Within r²SCAN, In incorporated on the Ga sublattice (InGa) (next to 2 As, 1 P and 1 Sb) in Ga₆PAs₃Sb₂ (C2, #5) (substituted fraction x = 1/24) is found to have an energy of substitution of 0.2 eV. F incorporated on the Cl sublattice (FCl) (site 2 of 3) in La₂H₂Cl₃I (P3m1, #156) (substituted fraction x = 1/12) was studied in SevenNet-0+D3(BJ) (machine-learned potential), where its energy of substitution equals -1.5 eV.